DFT results

Calculations on Mn2Ti6Hf [C2/m, no. 12] with DFT (r2SCAN) yield a magnetization M of 0.00 μB/atom.

Calculations on VZr15O32 [P1, no. 1] with r2SCAN+U yield a cell volume per atom of 11.7 Å³/atom.

Calculations on Ag2Th [P6/mmm, no. 191] with DFT (r2SCAN) yield a bulk modulus K of 90 GPa.

Calculations on Cd2HgMgSe4 [I-42m, no. 121] with G0W0@r2SCAN (with r2SCAN's spin-orbit coupling added) yield a calculated smallest direct gap from G0W0 with spin-orbit coupling of 1.77 eV and a calculated direct QP gap minus fundamental QP gap (G_0W_0, SOC included) of 0.00 eV.

With QSGW with the vertex, we obtain for BeCd3S4 [I-42m, no. 121] a vertex-corrected QSGW band gap of 3.29 eV and a vertex-corrected QSGW direct band gap of 3.29 eV.

With r2SCAN+U, we obtain for zircon-type VScO4(100) surface [I41/amd, no. 141] (on: anion) an energy of adsorption Ead of H bound to an anion of -0.12 eV.

With DFT (r2SCAN), we obtain for Ir3Sr2O8(100) surface [C2/m, no. 12] (slab: large) a r²SCAN adsorption energy of CO of -0.46 eV, a r²SCAN adsorption energy of H2O of -1.13 eV and a r²SCAN relative adsorption energy ΔΔE_ads(CO − H2O) of 0.66 eV.

Calculations on PdTa2Se4S2 [C2/m, no. 12] with r2SCAN+rVV10 yield a cell volume per atom of 21.2 Å³/atom.

With r2SCAN with independent particles and r2SCANh's gap, at long wavelengths, we obtain for Nb8TlLi3O22 [P1, no. 1] (gap: own, wavelength: 589, thickness: 500) a static refractive index in the independent-particle approximation of 2.29 and a static birefringence Δn (IPA) of 0.091.

With a hydrogen-like model (on r2SCAN's band mass), we obtain for Si on P's site in Cu3PSe2S2 [Pmn21] (remark: a hydrogen-like estimate) an EA − EV of 0.06 eV and an energy separation between the deepest defect level and the nearest band edge of 0.06 eV.

Calculations on TiCuF6(010) surface [P-1, no. 2] with r2SCAN+rVV10 yield a γ_surf of 0.32 J/m^2.

Calculations on wurtz-stannite MgCu2SiS4 with HSE06 with spin-orbit coupling where it matters, at 300 K yield a m*_DOS,h (HSE06) of 1.31 m₀.

With OFR2, we obtain for PdMn [P4/mmm, no. 123] a heat of formation of -0.36 eV per atom.

With DFT (r2SCAN), we obtain for CoGa2 [Fddd] a crystal density of 7.83 g/cm^3, a formation energy ΔEcp relative to the most competing phases of 63 meV per atom, a cohesive energy (E_coh) of 3.61 eV per atom and a density of states at the Fermi energy of 0.49 per eV per atom.

Calculations on NaSr7Mg16O24 [Cm] with PBE0 (remark: the magnetic order is undecided) yield a magnetization M of 0.02 μB/atom.

Calculations on rammelsbergite (NiAs2) with DFT (r2SCAN) yield a shear modulus G of 66 GPa and a modulus of elasticity of 169 GPa.